Al1 Cl6 Y1 (C2), biaxially strained by -1% in the (001) plane; B3LYP; calculated bandgap: 6.30 eV
F6 Li2 Mo1 (P312); OFR2; total magnetic moment per atom: 0.22 μB/atom